Simulation summary

baddeleyite (ZrO$_{2}$), C interstitial defect ($\mathrm{C_{i}}$), charge +3, spin 1/2, about C1 symmetry, nucleus: Zr with 7 O at 2.03 to 2.25 Å and 1 C at 2.65 Å, 2.65 Å from the atom with the most spin
functional: DFT-HSE06
remark: this charge is never the stable one; the sign means little, as η is near 1
quadrupole coupling eQVzz/h of ⁹¹Zr: -35.9 MHz
field-gradient asymmetry η: 0.99